Computed values

InGaAlAs₃ (indium gallium aluminum arsenide), (11-20)-oriented film, thickness ≈ 8 Å, indices referred to the ordered cell, P substituted for the outermost As | LDA | electron affinity (EA) 4.31 eV
In2AsSb (space group Pmn21), (100) surface, 4.5 Å film | PBE+D3(BJ) | electron affinity (EA) 3.65 eV
ordered W₀.₅Mo₀.₅Se₂ (space group Pmma, No. 51), 2D slab, layer number N = 1 | PBE+D3(BJ) | electron affinity (EA) 3.65 eV
ordered CdIBr₀.₅Cl₀.₅, 2D slab | r2SCAN+D3(BJ) | electron affinity (EA) 3.74 eV
MgZn₂Se₃ (magnesium zinc selenide) (space group P3m1, No. 156), (11-20)-oriented surface, 4.1 Å thick film | HSE06 | electron affinity (EA) 3.04 eV
MnP₂GeSe₆ (space group C2, No. 5), 2D slab, layer number N = 1 | rev-vdW-DF2 | electron affinity (EA) 4.57 eV
AlIn5As6 (space group Cm), (010) surface, 19.1 Å film | PBE | electron affinity (EA) 4.30 eV
Ge₃Si₂C (space group Cm, No. 8), (010)-oriented surface, 7.2 Å thick film | PBEsol | electron affinity (EA) 4.65 eV
monoclinic sodium hydroxide, (010)-oriented surface, 15.2 Å thick film | r2SCAN | electron affinity (EA) 1.10 eV
Cs2PtC2 (space group P-3m1), (11-20) surface, 8.4 Å film | PBEsol | electron affinity (EA) 1.56 eV
wurtzite gallium arsenide, (11-20)-oriented surface, 6.0 Å thick film | PBEsol | electron affinity (EA) 4.53 eV [experiment: GaAs (zincblende, F-43m): electron affinity = 4.05 eV (298 K)]
CoAs₂ (cobalt diarsenide) (space group P2₁/c, No. 14), (010)-oriented surface, 11.6 Å thick film | PBEsol | electron affinity (EA) 4.87 eV